Calculated properties

Compound & Symmetry & Case & experiment & Functional & Shear modulus G [GPa] & Young's modulus E [GPa] \\
\hline
Sr3Cu2Sc2O5S2 & I4/mmm & - & - & r2SCAN+rVV10 & 52 & 133 \\
EuCu₂Sb₂ & P4/nmm, no. 129 & - & - & r2SCAN & 19 & 53 \\
Al₃BC & R3m, no. 160 & - & - & r2SCAN & 124 & 291 \\
TlAl₂PS₆ & I4/mcm, no. 140 & - & - & r2SCAN+rVV10 & 7 & 19 \\
LiScSiO₄ & Cmcm, no. 63 & - & - & r2SCAN & 83 & 209 \\
Ta₂Ni₃ & Immm, no. 71 & - & - & r2SCAN & 46 & 128 \\
Gd2Si2B3 & Immm & - & - & PBE & 69 & 171 \\
Ta4MoSb2 & I4/mmm & - & - & r2SCAN & 79 & 208 \\
LiMn₄O₈ & I4₁/a, no. 88 & - & - & r2SCAN+U & 108 & 273 \\
Ti₇O₆N₃ & P-6, no. 174 & spin-unpolarized & - & PBE & 125 & 315 \\
RbBi2CuTeSe3 & Cmcm & - & - & r2SCAN+rVV10 & 14 & 38 \\
CoCrO4 & Cmcm & - & - & r2SCAN+U & 47 & 117 \\
PtSi₂As₂ & P2₁/c, no. 14 & - & - & r2SCAN+rVV10 & 48.4 & 129 \\
Pa₃HfS₄ & Pm-3m, no. 221 & - & - & r2SCAN & 46 & 125 \\
Al₄Si₂C₅ & R-3m, no. 166 & - & - & PBE & 130 & 313 \\
Pt₅In₆ & P4/mmm, no. 123 & - & - & PBE & 20.8 & 59 \\
Na₂PdSb₂ & Cmcm, no. 63 & - & - & r2SCAN+rVV10 & 12 & 30 \\
EuMn2Si2 & I4/mmm & - & - & r2SCAN & 62.8 & 146 \\
half-Heusler LiAlSi & - & - & - & r2SCAN+rVV10 & 62 & 142 \\
RbAsO₂ & Pbcm, no. 57 & - & - & r2SCAN+rVV10 & 15 & 37 \\
half-Heusler LiCdP & - & - & - & r2SCAN & 40 & 98 \\
PdScO₂ & P6₃/mmc, no. 194 & - & - & r2SCAN & 55 & 148 \\
Sc₂TiCrC₄ & Immm, no. 71 & - & - & PBE & 131 & 318 \\
BaSrTc₂O₆ & P4/mmm, no. 123 & - & - & r2SCAN & 100 & 254 \\
SrV₂O₆ & Cmc2₁, no. 36 & spin-unpolarized & - & r2SCAN+rVV10 & 34.1 & 82.7 \\
ScWC2 & I41/amd & - & - & PBE & 192.1 & 465 \\
YCrB₄ & Cmmm, no. 65 & spin-unpolarized & - & r2SCAN & 212 & 481 \\
CeB4 & P4/mbm & - & - & r2SCAN & 176 & 398 \\
Mo2BC & Cmcm & - & Young's modulus 460 GPa (orthorhombic) & PBE & 187.1 & 469 \\
ScNiZn & Pnma & - & - & PBE & 32 & 86 \\
Ta₄ReRu₃ & Im-3m, no. 229 & - & - & PBE & 47.5 & 134 \\
KZnSb & P6₃/mmc, no. 194 & - & - & r2SCAN+rVV10 & 22 & 54 \\